Calculated properties

Crystal & Symmetry & System & Theory & Directional harmonic mean hole mass ⟨1/mh*⟩⁻¹ [mₑ] & Strain energy per atom [meV/atom] & Shear component of the stress tensor [GPa] \\
\hline
rhombohedral HgCd3Zn4Te8 & R3m & +1.2% shear strain between [0001] and [1-100] & r²SCAN & 0.191 & 0.241 & 0.198 \\